First-principles data

PBEsol gives PbSn3Te2Se2 (Cmmm) a theoretical density of 6.883 g/cm^3, an avg. NN distance r_NN of 3.068 Å, a lattice parameter a of 8.749 Å, a unit-cell parameter b of 12.33 Å, a c-axis length of 4.367 Å and a mean interatomic distance between tellurium and its 6 nearest neighbouring atoms of 3.088 Å.
r2SCAN-L predicts that ZrSnS2Se2 (C2/m, #12) has a calculated E_g (direct) of 0.797 eV.
PBEsol gives the point defect Vac_P (q = 0) (9-fold site) in MgCr6P4 (P-6m2, #187) (33-site supercell) an electronic density of states near the Fermi level (within about 0.4 eV) of 0.999 states/eV per atom, a DOS spin polarization near E_F of 5.10 %, a net μ_spin per cell of 2.058 Bohr magnetons and a maximum local spin moment of 0.582 Bohr magnetons.
r2SCAN gives Zn4CuNiSe8 (F-43m) a theoretical density of 5.916 g/cm^3, an avg. NN distance r_NN of 2.382 Å, a lattice parameter a of 10.45 Å, a mean interatomic distance between zinc and its 4 nearest neighbouring atoms of 2.572 Å and a mean interatomic distance between copper and its 4 nearest neighbouring atoms of 2.334 Å.
PBEsol predicts that Nb substituting for Ta in Ta4CuTe4Se4 (I-4m2) (1 in 8) has a ΔE_sub of -0.24 eV.
HISS gives AlSnO3 (P-31m) an electron effective mass of 0.40 m_e.
r2SCAN+D3(BJ)-ATM gives the (110) surface of Pt2Pd (I4/mmm) (5.9 Å film) an electronic density of states near the Fermi level (within about 0.2 eV) of 1.825 states/eV per atom.
MACE-MPA-0 (machine-learned potential) predicts that Y substituting for Yb in YbAu2 (I4/mmm) (1 in 9) has a ΔE_sub of -0.05 eV.
r2SCAN+rVV10 gives the point defect Fe_Co (site 1 of 2) in LiCoSO4F (P-1, #2) (substituted fraction x = 1/4) a ΔE_sub of -0.35 eV.
vdW-DF gives the point defect Hf_In (site 2 of 2) in rhombohedral indium monoselenide (substituted fraction x = 1/14) a calculated widest DOS gap near the Fermi level E_F of 0.253 eV and a calculated HOMO-LUMO gap of 0.000 eV. Experiment gives undoped InSe (γ, R3m) a band gap of 1.26 eV (single crystal, 300 K, direct).
PBEsol predicts that the point defect Al_Fe in PdFeCl4 (I-4, #82) (substituted fraction x = 1/4) has a ΔE_sub of -2.48 eV.
r2SCAN+rVV10 gives a (0 0 1)-oriented surface of Y2RhAl4Ge2 (I4/mmm, #139) (9.8 Å slab) an electronic density of states near the Fermi level (within about 0.2 eV) of 0.596 states/eV per atom.
PBEsol predicts that the point defect As_Ge in CoGaGe (Pnma, #62) (25% As doping) has an electronic density of states near the Fermi level (within about 0.4 eV) of 0.578 states/eV per atom.
AM05 predicts that a (11-20)-oriented surface of ordered Hg0.75Zn0.25Se0.5Te0.5 (R3m, #160) (8.8 Å slab) has a VBM depth below vacuum of 5.19 eV.
HISS predicts that a (0 1 0)-oriented surface of TeO2 (tellurium dioxide) (Ima2, #46) (13.1 Å slab) has a VBM depth below vacuum of 8.13 eV.
PBEsol predicts that Mn4FePtNi4 (P4mm, #99) has a cell volume per atom of 12.1 Å³/atom.